Simulation summary

Formula, System, Theory, Remark, "Ga 1s binding energy shift in the initial-state approximation, relative to the Ga mean in the pristine film [eV]", "Initial-state contribution to the Ga 1s binding energy shift, referenced to the same atom with no defect present [eV]"
reduced-density amorphous InGaZnO4 (ρ = 5.53 g cm⁻³), "Ga atom (bonded to 4 O; 3.48 Å from the defect) at interstitial H (charge -1; as a hydroxyl; nearest metals Zn at 2.3 Å, In at 2.5 Å, In at 2.6 Å, In at 3.0 Å and Ga at 3.5 Å)", r²SCAN, "not checked against measurements; a learned potential made the glass; metals trap two of the electrons, and in HSE06 such forms are almost never as stable as charge +1; includes a lasting rearrangement of the glass; without the cell's charged background, about 0.2 eV higher per unit of positive charge; with the core hole its sign may differ", 0.15, -0.07